HISS gives the (100) face of Cu2InAlTe4 [I-42m, #121] (t_film = 15.2 Å) a VBM depth below vacuum of 5.1 eV.
mTASK gives the (001) face of KCl3 [P-1, #2] (t_film = 15.2 Å) a VBM depth below vacuum of 7.5 eV.
DFT (PBEsol) predicts that the (11-20) surface of Mg2Cd3STe4 [R3m] (4.5 Å film) has a VBM depth below vacuum of 5.7 eV.
DFT (PBEsol) gives the (100) face of stannite Cu2CdSiTe4 (t_film = 9.1 Å) (remark: doubtful: the cells may differ in a second way, such as a distortion that only some of them made, so their differences needn't come from the stated change) a VBM depth below vacuum of 5.0 eV.
DFT (r2SCAN) predicts that the (110) face of TlInF3 [C2/m, #12] (t_film = 8.4 Å) has a VBM depth below vacuum of 6.2 eV.
HISS gives the (010) face of Cd4HgS3Te2 [Cm, #8] (t_film = 8.6 Å) a VBM depth below vacuum of 6.4 eV.
DFT (r2SCAN) gives the (100) face of Rb2NaZrOF5 [I4mm, #107] (t_film = 9.2 Å) a VBM depth below vacuum of 6.5 eV.
optB86b-vdW gives the (11-20) face of MgCu2Se2 [R-3m, #166] (t_film = 15.7 Å) a VBM depth below vacuum of 5.0 eV.
PBEsol+D3(BJ) gives an isolated sheet of SbSeCl [R-3m, #166] (1-layer) (remark: doubtful) a VBM depth below vacuum of 6.7 eV.
HISS predicts that an isolated sheet of GeAs2Te4 [R-3m, #166] (2-layer slab) has a VBM depth below vacuum of 5.0 eV.
DFT (r2SCAN) predicts that the (100) face of Cs2CuAuI6 [I4/mmm, #139] (t_film = 8.1 Å) has a VBM depth below vacuum of 6.1 eV.
r2SCAN+rVV10 predicts that an isolated sheet of rhombohedral Bi2Te3 (1-layer) has a VBM depth below vacuum of 5.6 eV. Measurements on Bi2Te3 (R-3m) find an ionisation energy of 5.3 eV (photoemission threshold).
DFT (PBEsol) predicts that the (11-20) face of GaAlAsSb [R3m, #160] (t_film = 8.4 Å) has a VBM depth below vacuum of 4.9 eV.
rev-vdW-DF2 predicts that a sheet of YHBrI [R3m] (2 layers) (remark: doubtful) has a VBM depth below vacuum of 6.4 eV.
PBEsol+D3(BJ) gives the (110) face of La2OSe2 [Cmc2_1, #36] (t_film = 8.0 Å) a VBM depth below vacuum of 4.8 eV.
vdW-DF-cx predicts that the (100) face of Li3ClI2 [Imm2, #44] (t_film = 8.6 Å) has a VBM depth below vacuum of 6.6 eV.
hybrid DFT (HSE06) gives the (010) face of AgCdInSe3 [Cm, #8] (t_film = 6.4 Å) a VBM depth below vacuum of 6.0 eV.
HSEsol gives a sheet of YFBr2 a VBM depth below vacuum of 8.3 eV.
DFT (PBEsol) gives the (100) surface of Ba2CoB2O6 [C2/m] (8.3 Å film) (remark: not the ground state) a VBM depth below vacuum of 2.6 eV.
vdW-DF-cx predicts that the (100) face of Hg3STe2 [Imm2, #44] (t_film = 8.9 Å) has a VBM depth below vacuum of 5.2 eV.
DFT (PBEsol) predicts that the (001) face of SrPO3F [P2_1/c, #14] (t_film = 6.9 Å) has a VBM depth below vacuum of 6.9 eV.
HSE06+D3 gives an isolated sheet of P2S3 [Pmn2_1, #31] (1-layer) a VBM depth below vacuum of 6.8 eV.
optB88-vdW gives a sheet of SbS2 [C2/m] (2 layers) a VBM depth below vacuum of 5.0 eV.
DFT (PBEsol) predicts that the (110) face of Y2AuP2O [C2/m, #12] (t_film = 11.5 Å) has a VBM depth below vacuum of 3.4 eV.
DFT (r2SCAN) predicts that the (10-10) face of ZnPbF6 [R-3, #148] (t_film = 7.6 Å) has a VBM depth below vacuum of 8.8 eV.
DFT (LDA) gives the (010) face of SnSi3 [Imm2, #44] (H-terminated 19.8 Å slab) a VBM depth below vacuum of 4.4 eV.
DFT (PBEsol) gives the (100) face of AgTlI2 [I4/mcm, #140] (t_film = 8.2 Å) a VBM depth below vacuum of 5.8 eV.
r2SCAN+SOC gives the (100) face of Cs2HgClBr3 [Immm, #71] (t_film = 13.6 Å) a VBM depth below vacuum of 5.5 eV.
mTASK gives the (110) face of beta-PbO2 [P4_2/mnm, #136] (t_film = 14.1 Å) a VBM depth below vacuum of 7.5 eV.
rVV10 predicts that an isolated sheet of WMoS3Se [Pmn2_1, #31] (2-layer slab) (remark: doubtful) has a VBM depth below vacuum of 5.8 eV.
MS0 predicts that the (100) face of Ga6PAs5 [C2, #5] (t_film = 17.9 Å) has a VBM depth below vacuum of 5.1 eV.
rVV10 gives an isolated sheet of Hf3TiS3Se5 [Pm, #6] (2-layer slab) a VBM depth below vacuum of 5.7 eV.